Calculated properties

Formula; Case; Theory; Remark; Result
SiMe3Cl adsorbed on fluorinated rutile GeO2(110), with 5.6 terminal F and 5.6 bridging F per nm²; non-dissociative adsorption, θ = 0.93 nm⁻²; r²SCAN+rVV10; "not checked against measurements; depends on the slab's thickness"; adsorption energy (negative if bound) -0.43 eV
adsorbed Mo(CH2CHCH2)4 on Mo(110) with preadsorbed CO at 9.1 per nm²; periodic surface cell of 1.75 square nanometres; RPBE//rev-vdW-DF2; "the same calculation in rev-vdW-DF2 missed its lab check on clean surfaces; includes a transfer of charge that depends on the cell, and is probably overstated"; adsorption energy E_ads (negative = bound) -0.09 eV
SiHCl3 on unpassivated GaN(10-10); non-dissociative adsorption, θ = 1.01 nm⁻²; ωB97M-V//r²SCAN+rVV10; "not checked against measurements; at best metastable, as a reacted form is lower in r2SCAN+rVV10"; adsorption energy (negative if bound) -0.79 eV
RuCl2(CO)3 adsorbed on Ru/Si-terminated CsCl-type RuSi(110) precovered with 14.4 Si per nm²; periodic surface cell of 0.97 square nanometres; r²SCAN+rVV10//rev-vdW-DF2; "the same calculation in rev-vdW-DF2 missed its lab check on clean surfaces; the surface itself rearranges"; "adsorption energy E_ads (negative = bound) -2.25 eV; adsorption energy penalty vs. the clean surface (positive = weaker binding) 1.12 eV"
RuCp2 adsorbed on Al/Ru-terminated RuAl(110); -; rev-vdW-DF2; this method missed its lab check; "adsorption energy E_ads (negative = bound) -0.86 eV; energy of formation from Ru(s), CH4(g) and H2(g) 11.09 eV"
Sc(MeCp)3 adsorbed on Al/Sc-terminated Al3Sc(111) precovered with 2.0 (MeCp) per nm²; periodic surface cell of 2.03 square nanometres; RPBE//rev-vdW-DF2; "the same calculation in rev-vdW-DF2 missed its lab check on clean surfaces; the surface itself rearranges"; "adsorption energy E_ads (negative = bound) 1.08 eV; adsorption energy penalty vs. the clean surface (positive = weaker binding) 1.22 eV"
Si2H6 adsorbed on Si-terminated IrSi(011) (axes b < a < c) precovered with 7.6 Si per nm²; periodic surface cell of 1.57 square nanometres; optB88-vdW//rev-vdW-DF2; the same calculation in rev-vdW-DF2 missed its lab check on clean surfaces; adsorption energy E_ads (negative = bound) -0.51 eV
(CH3)3CNH2 adsorbed on the Ir(111) surface precovered with 6.8 × 10^14 Cl atoms/cm²; periodic surface cell of 1.03 square nanometres; optB88-vdW//rev-vdW-DF2; the same calculation in rev-vdW-DF2 missed its lab check on clean surfaces; "adsorption energy E_ads (negative = bound) -1.58 eV; adsorption energy penalty vs. the clean surface (positive = weaker binding) 0.04 eV"
SiCl4 adsorbed on Ni/Si-terminated NiSi(111) precovered with 6.9 Cl per nm²; 1.16 nm² cell; optB88-vdW//rev-vdW-DF2; the same calculation in rev-vdW-DF2 missed its lab check on clean surfaces; "adsorption energy E_ads (negative = bound) -0.52 eV; adsorption energy penalty vs. the clean surface (positive = weaker binding) 0.00 eV"
SiH2I2 adsorbed on Ni-terminated δ-Ni2Si(100) (axes b < a < c) precovered with 5.7 Cl per nm²; periodic surface cell of 1.05 square nanometres; RPBE//rev-vdW-DF2; "the same calculation in rev-vdW-DF2 missed its lab check on clean surfaces; an adsorbed state may be short-lived; it may split as it lands"; adsorption energy E_ads (negative = bound) 0.00 eV
trisilylamine adsorbed on amorphous HfO2 with 6.7 F per nm²; non-dissociative adsorption, θ = 0.84 nm⁻²; ωB97M-V//r²SCAN+rVV10; "not checked against measurements; one small patch, and a learned potential made the glass; the surface is metastable, as it has a lower form"; adsorption energy (negative if bound) -1.21 eV
CH3CH(CH3)NCHCH3 adsorbate on Ni2Al3(10-11), Al-terminated; -; optB88-vdW//rev-vdW-DF2; the same calculation in rev-vdW-DF2 missed its lab check; "adsorption energy E_ads (negative = bound) -2.36 eV; energy of formation from CH4(g), NH3(g) and H2(g) 2.12 eV"